First-principles data

Sc-Mg-Au-Sn compound ScMgAuSn (Pmmm); DFT (r2SCAN); ωp 5.30 eV; root-mean-square Fermi velocity 7.63 ×10⁵ m/s; electrical resistivity times electron MFP 14.0 ×10⁻¹⁶ Ω m²; ωp,min 4.76 eV; max. plasma freq. 5.70 eV; best-axis ρλ 12.7 ×10⁻¹⁶ Ω m²
NiSnGe (nickel tin germanide) (F-43m); DFT (r2SCAN); ωp 6.25 eV; root-mean-square Fermi velocity 8.61 ×10⁵ m/s; electrical resistivity times electron MFP 11.4 ×10⁻¹⁶ Ω m²
Ba-Mg-Ag compound BaMgAg3 (P6_3/mmc); DFT (r2SCAN); ωp 4.63 eV; root-mean-square Fermi velocity 6.80 ×10⁵ m/s; electrical resistivity times electron MFP 16.7 ×10⁻¹⁶ Ω m²; ωp,min 4.36 eV; max. plasma freq. 4.77 eV; best-axis ρλ 15.4 ×10⁻¹⁶ Ω m²
Sr3ScHf2As6 (strontium scandium hafnium arsenide) (C2/m); r2SCAN+rVV10; ωp 2.62 eV; root-mean-square Fermi velocity 5.32 ×10⁵ m/s; electrical resistivity times electron MFP 40.3 ×10⁻¹⁶ Ω m²; ωp,min 2.00 eV; max. plasma freq. 2.89 eV; best-axis ρλ 33.1 ×10⁻¹⁶ Ω m²
Sc-Hf-Zn compound Sc3HfZn4 (P4/mmm); DFT (r2SCAN); ωp 3.46 eV; root-mean-square Fermi velocity 3.23 ×10⁵ m/s; electrical resistivity times electron MFP 15.5 ×10⁻¹⁶ Ω m²; ωp,min 2.58 eV; max. plasma freq. 3.83 eV; best-axis ρλ 12.7 ×10⁻¹⁶ Ω m²
Hf-Cu-Au-Al compound Hf3CuAu2Al3 (P-62m); DFT (r2SCAN); ωp 2.01 eV; root-mean-square Fermi velocity 2.77 ×10⁵ m/s; electrical resistivity times electron MFP 37.5 ×10⁻¹⁶ Ω m²; ωp,min 1.96 eV; max. plasma freq. 2.10 eV; best-axis ρλ 35.5 ×10⁻¹⁶ Ω m²
HgIn4SnS8 (mercury indium tin sulfide) (R3m); DFT (r2SCAN); ωp 1.80 eV; root-mean-square Fermi velocity 3.22 ×10⁵ m/s; electrical resistivity times electron MFP 64.0 ×10⁻¹⁶ Ω m²; ωp,min 1.72 eV; max. plasma freq. 1.94 eV; best-axis ρλ 58.5 ×10⁻¹⁶ Ω m²
Ba-Mg-Ga compound Ba2MgGa2 (C2/m); DFT (r2SCAN); ωp 2.13 eV; root-mean-square Fermi velocity 2.91 ×10⁵ m/s; electrical resistivity times electron MFP 33.0 ×10⁻¹⁶ Ω m²; ωp,min 1.77 eV; max. plasma freq. 2.37 eV; best-axis ρλ 28.2 ×10⁻¹⁶ Ω m²
Ba-Ga-Sn compound Ba2GaSn2 (Amm2); DFT (r2SCAN); ωp 3.77 eV; root-mean-square Fermi velocity 6.74 ×10⁵ m/s; electrical resistivity times electron MFP 24.7 ×10⁻¹⁶ Ω m²; ωp,min 1.90 eV; max. plasma freq. 4.51 eV; best-axis ρλ 16.4 ×10⁻¹⁶ Ω m²
NiTi6N3 (nickel titanium nitride) (P2_1/m); DFT (r2SCAN); ωp 2.27 eV; root-mean-square Fermi velocity 2.16 ×10⁵ m/s; electrical resistivity times electron MFP 22.4 ×10⁻¹⁶ Ω m²; ωp,min 1.53 eV; max. plasma freq. 2.95 eV; best-axis ρλ 13.7 ×10⁻¹⁶ Ω m²
MnFeZnGa (I-4m2); DFT (r2SCAN); ωp 5.68 eV; root-mean-square Fermi velocity 6.75 ×10⁵ m/s; electrical resistivity times electron MFP 13.0 ×10⁻¹⁶ Ω m²; ωp,min 5.30 eV; max. plasma freq. 6.37 eV; best-axis ρλ 12.1 ×10⁻¹⁶ Ω m²
Y-Ni-Rh compound Y3Ni2Rh7 (R-3m); DFT (r2SCAN); ωp 3.42 eV; root-mean-square Fermi velocity 3.10 ×10⁵ m/s; electrical resistivity times electron MFP 14.0 ×10⁻¹⁶ Ω m²; ωp,min 3.09 eV; max. plasma freq. 3.57 eV; best-axis ρλ 13.4 ×10⁻¹⁶ Ω m²
Sr3Ni2Zn2As4 (P-3m1); DFT (r2SCAN); ωp 2.95 eV; root-mean-square Fermi velocity 4.07 ×10⁵ m/s; electrical resistivity times electron MFP 27.9 ×10⁻¹⁶ Ω m²; ωp,min 0.14 eV; max. plasma freq. 3.61 eV; best-axis ρλ 18.6 ×10⁻¹⁶ Ω m²
La-Mg-Sn compound La3Mg2Sn4 (C2/m); DFT (r2SCAN); ωp 2.27 eV; root-mean-square Fermi velocity 3.62 ×10⁵ m/s; electrical resistivity times electron MFP 38.5 ×10⁻¹⁶ Ω m²; ωp,min 1.65 eV; max. plasma freq. 2.83 eV; best-axis ρλ 25.6 ×10⁻¹⁶ Ω m²
Ca-Pd-Zn compound Ca3Pd2Zn7 (R-3m); DFT (r2SCAN); ωp 4.10 eV; root-mean-square Fermi velocity 4.95 ×10⁵ m/s; electrical resistivity times electron MFP 16.4 ×10⁻¹⁶ Ω m²; ωp,min 3.97 eV; max. plasma freq. 4.35 eV; best-axis ρλ 14.7 ×10⁻¹⁶ Ω m²
Ni-Pd compound Ni2Pd (Fd-3m); DFT (r2SCAN); ωp 4.74 eV; root-mean-square Fermi velocity 2.89 ×10⁵ m/s; electrical resistivity times electron MFP 9.02 ×10⁻¹⁶ Ω m²; transport spin polarization Pt 36 %